Crystal, System, Theory, Remark, ε_∞ along a, Relative permittivity at optical frequencies for E ∥ b, cc component of the high-frequency dielectric tensor ε_∞
TiO₂ in the rutile structure with Ca on 1 of the Ti sites and H on 2 of the interstitial sites in 8 formula units, "space group Cm, lowest-energy configuration sampled, fully relaxed at zero pressure, a ≤ b in the parent rutile frame", PBEsol on r2SCAN+rVV10 geometries, this method missed its lab check, 6.00, 6.33, 6.57